First-principles data

[HSE06] K1 O8 P1 Sb2 (C2/c): calculated electronic band gap = 4.41 eV
[r2SCAN] CaCuIn6 (P4/mmm): calculated electronic band gap = 0.00 eV
[HSE06] Ca1 Cl8 Rb3 Tl3 (R-3m): calculated electronic band gap = 4.80 eV
[r2SCAN] Ca1 N1 Rh1 Si1 (P4/nmm): calculated electronic band gap = 0.00 eV
[r2SCAN] ordered Cs₀.₅Na₀.₅GaH₄ (R-3): calculated electronic band gap = 5.55 eV
[r²SCAN+rVV10] C₆H₄B₂Cl₆N₂Se (C2/c): calculated electronic band gap = 1.97 eV
[r2SCAN] Al1 Au1 Cu14 (Amm2): calculated electronic band gap = 0.00 eV
[r2SCAN] Ag3 F1 Se1 (R3): calculated electronic band gap = 0.63 eV
[HSE06] Ca6 Co3 Fe1 O12 (C2): calculated electronic band gap = 2.63 eV
[r2SCAN] La1 Ru1 Sn1 (C2/m): calculated electronic band gap = 0.00 eV
[r2SCAN] ScRhIn (P-62m): calculated electronic band gap = 0.00 eV
[HSE06] Ag1 F8 Fe2 (C2/m): calculated electronic band gap = 2.85 eV